First-principles data

Formula & Space group & Method & Volume in a learned potential, at its own relaxed structure [Å³ per atom] & Formation energy in a learned potential, at its own relaxed structures [eV per atom] & Energy above rivals in a learned potential, at its own relaxed structures [meV per atom] \\
\hline
ScZr$_2$ON$_2$ & I4/mmm & the learned potential PET-MAD, at its own relaxed structure and not DFT's & 11.82 & -2.371 & 86 \\
Lu2IrSiTe & R3m & the learned potential PET-MAD, at its own relaxed structure and not DFT's & 22.32 & -1.300 & -31 \\
intermetallic KBaPd$_2$Bi$_2$ & P2$_1$/m & the learned potential PET-MAD, at its own relaxed structure and not DFT's & 28.85 & -0.568 & 101 \\
ScNbTe$_2$ (scandium niobium telluride) & P4mm & the learned potential PET-MAD, at its own relaxed structure and not DFT's & 25.32 & -0.839 & 206 \\
Th$_2$SnO$_2$ (thorium tin oxide) & I4/mmm & the learned potential PET-MAD, at its own relaxed structure and not DFT's & 20.82 & -2.785 & -8 \\
Mo6IrP & Pm-3 & the learned potential PET-MAD, at its own relaxed structure and not DFT's & 14.79 & -0.196 & 58 \\
BaSrCd$_2$S$_4$ (barium strontium cadmium sulfide) & Pmc2$_1$ & the learned potential PET-MAD, at its own relaxed structure and not DFT's & 25.77 & -1.613 & 35 \\
TiNiB (titanium nickel boride) & Cmcm & the learned potential PET-OMATPES, at its own relaxed structure and not DFT's & 10.41 & -0.709 & 69 \\
TaReP (tantalum rhenium phosphide) & P$\bar{6}$2m & the learned potential PET-MAD, at its own relaxed structure and not DFT's & 14.50 & -0.528 & 149 \\
Zr2CP & R-3m & the learned potential PET-MAD, at its own relaxed structure and not DFT's & 15.64 & -1.258 & 39 \\
Th3Si3B2H & P-62m & the learned potential PET-MAD, at its own relaxed structure and not DFT's & 17.35 & -0.611 & 104 \\
Li2CeCu2Ge2 & R-3m & the learned potential PET-OMATPES, at its own relaxed structure and not DFT's & 17.13 & -0.483 & 20 \\
Zr3RuRhBi3 & P3m1 & the learned potential PET-MAD, at its own relaxed structure and not DFT's & 23.56 & -0.543 & 87 \\
Zr$_2$AlN MAX phase & - & the learned potential PET-MAD, at its own relaxed structure and not DFT's & 16.42 & -1.202 & 79 \\
Sc$_2$PH$_2$ & P$\bar{3}$m1 & the learned potential PET-MAD, at its own relaxed structure and not DFT's & 13.14 & -1.091 & 40 \\
Hf3HgN & Pm-3m & the learned potential PET-MAD, at its own relaxed structure and not DFT's & 17.52 & -0.792 & 97 \\
CoRu2Ga3Ge2 & C2 & the learned potential PET-OMATPES, at its own relaxed structure and not DFT's & 14.58 & -0.241 & 83 \\
NaLaCdO$_3$ (sodium lanthanum cadmium oxide) & Imm2 & the learned potential PET-MAD, at its own relaxed structure and not DFT's & 14.55 & -2.332 & 37 \\
Li$_4$BN$_5$ & P4/mmm & the learned potential PET-MAD, at its own relaxed structure and not DFT's & 12.32 & -0.635 & 43 \\
Na2BaPdBi4 & P4/nmm & the learned potential PET-MAD, at its own relaxed structure and not DFT's & 30.11 & -0.541 & 47 \\
BaPt$_2$P (barium platinum phosphide) & P4/nmm & the learned potential PET-MAD, at its own relaxed structure and not DFT's & 22.72 & -1.022 & 92 \\
KThAu$_2$Ge$_2$ (potassium thorium gold germanide) & P$\bar{3}$m1 & the learned potential PET-MAD, at its own relaxed structure and not DFT's & 25.55 & -0.616 & -18 \\
NbCrB4 & Cmmm & the learned potential PET-OMATPES, at its own relaxed structure and not DFT's & 8.61 & -0.456 & 110 \\
CaZrTaN3 & P3m1 & the learned potential PET-MAD, at its own relaxed structure and not DFT's & 12.16 & -1.582 & 33 \\
Li$_2$Ga$_2$F (lithium gallium fluoride) & P$\bar{3}$m1 & the learned potential PET-MAD, at its own relaxed structure and not DFT's & 13.33 & -1.322 & 130 \\
Ba$_3$Ge$_3$F$_2$ & C2/m & the learned potential PET-MAD, at its own relaxed structure and not DFT's & 28.18 & -1.968 & 46 \\
MoBr2F & C2/m & the learned potential PET-MAD, at its own relaxed structure and not DFT's & 23.40 & -1.230 & 0.0 \\